crystal & space group & system & theory & result \\
\hline
SnGdO & P4/nmm & - & GGA-PBEsol & volume 20.2 Å³ per atom \\
VW3Se8 & P-6m2 & - & MS0 & magnetic moment 0.08 μB per atom \\
CsTlAg2Br4 & I222 & - & SOGGA & volume 33.4 Å³ per atom \\
Cr4W4Ta & I4/mmm & 12 GPa & r2SCAN-L & density of states within about 0.2 eV of the Fermi level 0.532 states/eV per atom \\
HfSe3 & Cmcm & 1 GPa & rev-vdW-DF2 & density of states within about 0.2 eV of the Fermi level 0.202 states/eV per atom \\
In2Ca3O6 & I4/mmm & - & GGA-PBEsol & calculated smallest direct gap 1.900 eV \\
Nb2PbS6 & P-31m & - & GGA-PBEsol & volume 22.9 Å³ per atom \\
Cd2CaAsSb & P3m1 & - & r2SCANh & calculated smallest direct gap 0.592 eV \\